First-principles data

CaIrZnIn [C2/m] was studied in r²SCAN, where its Ir quadrupolar coupling magnitude equals 106 MHz and its maximum iridium nuclear quadrupole resonance (NQR) frequency equals 54.0 MHz. In the lab, TiO2 (P42/mnm) shows a refractive index of 2.616 (rutile, at 589 nm, lower of two principal indices) and a size of the birefringence of 0.287 (rutile, mean value). Within r2SCAN with independent particles and G0W0's gap, at 589 nm, rutile TiO$_{2}$ (geometry: r2SCAN) is found to have a RI of 2.61 and an optical birefringence of 0.207. LaBiOS2 [P4/nmm] was studied in HSE06 + SOC, where its conductivity-to-relaxation-time ratio (undoped, a direction, 300 K) equals 2.8e-05 ×10¹⁸ per Ω m s. Within r2SCAN+rVV10 with HSE06 band edges, a monoclinic Bi$_{2}$In$_{4}$S$_{9}$(001)/orthorhombic Sr$_{3}$P$_{4}$(010) heterostructure (remark: this method missed its lab check) is found to have a CBM of the film relative to the substrate of -0.68 eV. AgTaS$_{3}$ [Cmcm] was studied in GW (G0W0 from HSE06), where its calculated minimum vertical gap between the valence and conduction bands equals 0.93 eV. Within GW (G0W0 from r2SCAN), AgZnGaSe$_{3}$ [Cm] is found to have a calculated minimum vertical gap between the valence and conduction bands of 1.46 eV, a calculated band gap including spin-orbit coupling of 1.43 eV and a calculated minimum vertical band gap in the presence of SOC of 1.44 eV. BaHgSnS4 [Pnn2] was studied in r2SCAN+rVV10, where its EFG tensor eigenvalue V$_{zz}$ for Hg equals -51.9 ×10²¹ V/m², its EFG asymmetry (Hg) equals 0.36, its Hg quadrupolar coupling magnitude equals 486 MHz and its maximum mercury nuclear quadrupole resonance (NQR) frequency equals 248 MHz. Within r2SCAN + SOC, CaLaNi$_{17}$ [R3m] is found to have a magnetocrystalline anisotropy coefficient of 0.71 MJ/m³, a magnetocrystalline energy of 0.062 meV per magnetic atom, a μ₀H_K of 3.8 T, a magnetic hardness parameter of 2.00 and a theoretical (BH)_max of 44 kJ/m³. Ni(SCN)$_{2}$ [C2/m] (T = 300 K) was studied in r2SCAN+rVV10, where its frequency at 90% cumulative lattice thermal conductivity for 100 nm grains equals 167 1/cm. HfZrAgAu [P4mm] was studied in r²SCAN, where its EFG tensor eigenvalue V$_{zz}$ for Hf equals 13.4 ×10²¹ V/m², its Hf quadrupolar coupling magnitude equals 1092 MHz and its maximum hafnium nuclear quadrupole resonance (NQR) frequency equals 234 MHz. Ca6MgRh2 [Immm] was studied in r²SCAN, where its formation energy relative to the convex hull equals 26 meV/atom, its E$_{coh}$ per atom equals 3.05 eV per atom, its D(E$_{F}$) equals 0.53 per eV per atom, its bare electronic specific heat coefficient γ equals 11.34 mJ/(mol K²) and its density equals 2.95 g/cm3. Within r²SCAN, the 197Au Mössbauer resonance in La$_{3}$AuGe$_{2}$ [Pnma] is found to have a quadrupolar splitting for Au of 4.01 mm/s, an EFG tensor eigenvalue V$_{zz}$ for Au of 37.7 ×10²¹ V/m² and an EFG asymmetry (Au) of 0.11.